| Crystal | Symmetry | Theory | Result |
|---|---|---|---|
| Rb4Bi2O5 | Cm | r²SCAN | effective mass of electrons at an angle of 11° to [101] 0.87 m0; effective mass of electrons in the [10−1] direction 1.4 m0; me*[010] 3.1 m0 |
| Al1 Li1 P2 S6 | No. 15 | r2SCAN+rVV10 | me*[010] 0.39 m0; effective mass of electrons at an angle of 3° to [10−1] 3.6 m0; effective mass of electrons at an angle of 27° to [101] 4.0 m0 |
| Co1 Li2 Mn1 O8 P2 | No. 11 | r2SCAN+U | me*[010] 14 m0 |
| C12H16Cl2N2O | No. 2 | r2SCAN+rVV10 | effective mass of electrons at an angle of 13° to [1−10] 4.4 m0; me* (9° from [001]) 5.8 m0; effective mass of electrons at an angle of 23° to [110] 20 m0 |
| ZnCrO(PO4) | C2/c | r2SCAN+U | effective electron mass at 3° to the a* axis 1.3 m0; me*[010] 2.9 m0; me* (3° from [001]) 11 m0 |
| Al1 Cr3 S8 V1 | No. 160 | r²SCAN | me* in the ab plane 6.2 m0; electron effective mass along c 1.4 m0 |
| Li2(OH)Cl (lithium hydroxide chloride) | No. 62 | r²SCAN | electron effective mass along c 0.58 m0; me*[010] 0.59 m0; electron m* (∥ a) 0.60 m0 |
| Cl6 K1 Li1 Pb1 | No. 149 | r2SCAN+rVV10 | me* in the ab plane 1.2 m0; electron effective mass along c 1.1 m0 |
| Bi2 Pb3 Po2 S4 | No. 166 | r2SCAN+rVV10 | me* in the ab plane 0.11 m0; electron effective mass along c 0.15 m0 |
| Sr3VN3 | P63/m | r²SCAN | me* in the ab plane 3.2 m0; electron effective mass along c 1.6 m0 |
| gamma0-lithium zinc silicate | - | r²SCAN | me*[010] 0.46 m0; effective mass of electrons normal to the (100) plane 0.48 m0; electron effective mass along c 0.52 m0 |
| Ba1 Li1 Te3 Y1 | No. 63 | r2SCAN+rVV10 | electron m* (∥ a) 0.28 m0; me*[010] 0.57 m0; electron effective mass along c 0.76 m0 |